DFT results

amorphous InGaZnO4 generated with a cooling rate of 3 K/ps, In atom (bonded to 4 O and 1 H; to 5 O without the defect; 1.91 Å from the defect) at an O vacancy holding two H (charge 0; as two H on metals; the missing O was bonded to 2 In, 1 Ga and 1 Zn; nearest metals Ga at 1.7 Å, Zn at 2.0 Å, In at 2.2 Å, In at 2.6 Å and Zn at 3.3 Å); r2SCAN (remark: such values missed their lab check, which had only other elements; a learned potential made the glass); indium-115 quadrupolar coupling C_Q 370 MHz; quadrupolar asymmetry parameter η_Q 0.10
a-In–Ga–Zn–O with cation ratio In:Ga:Zn = 4:1:1, In atom (bonded to 5 O at 2.09 to 2.21 Å), defect-free, melt-quenched sample 1; r2SCAN (remark: such values missed their lab check, which had only other elements; a learned potential made the glass); indium-115 quadrupolar coupling C_Q 125 MHz; quadrupolar asymmetry parameter η_Q 0.36
a-In–Ga–Zn–O with cation ratio In:Ga:Zn = 3:1:2, In atom (bonded to 6 O at 2.12 to 2.26 Å), defect-free, melt-quenched sample 2; LAK on r²SCAN geometries (remark: such values missed their lab check, which had only other elements; a learned potential made the glass); indium-115 quadrupolar coupling C_Q 114 MHz
a-In–Ga–Zn–O with cation ratio In:Ga:Zn = 2:1:1, In atom (bonded to 5 O; 3.26 Å from the defect) at interstitial H (charge -1; as H on metal; nearest metals Ga at 1.6 Å, Zn at 2.4 Å, In at 2.7 Å, In at 3.3 Å and In at 3.3 Å); r2SCAN (remark: such values missed their lab check, which had only other elements; a learned potential made the glass; usually not the lowest form at this charge); indium-115 quadrupolar coupling C_Q 204 MHz; quadrupolar asymmetry parameter η_Q 0.80